Calculated properties

- cubic GaAs, Zn_Ga-Liᵢ pair, charge 0, atom: As with 3 Ga at 2.45 to 2.47 Å, 1 Li at 2.46 Å and 1 Zn at 2.50 Å, 2.5 Å from the defect: PBEsol ΔSCF on r²SCAN geometries (remark: such values missed their lab check; one k-point can split like atoms by about 0.3 eV) As 3d core-level binding energy shift from the defect-free crystal -0.12 eV